Simulation summary

crystal; symmetry; theory; result
W2Ta2O11; R-3m; HSE06; "electronic dielectric constant 3.76; index of refraction 1.94; double refraction 0.099; reflectivity below the band gap 0.102; optical polarizability 26.3 Å³ per formula unit"
K4Al3Si3O12Cl; P-43n; r2SCAN; "electronic dielectric constant 2.20; ionic dielectric constant 2.23; index of refraction 1.48; double refraction 0.000; reflectivity below the band gap 0.038; optical polarizability 27.3 Å³ per formula unit"